First-principles data

## GdI (R-3m, #166)
r2SCAN+rVV10 results
solar-weighted absorptance of an optically thick sample: 71 %
visible light transmission (VLT) through a 10 nm film: 51 %
spectral extent of optical hyperbolicity: 0.00 eV
average imaginary part of the interband relative permittivity (800–2500 nm): 5.1

## Ti2Rh5As (Pbam, #55)
DFT (r2SCAN) results
solar-weighted absorptance of an optically thick sample: 42 %
visible light transmission (VLT) through a 10 nm film: 12 %
spectral extent of optical hyperbolicity: 0.00 eV
average imaginary part of the interband relative permittivity (800–2500 nm): 39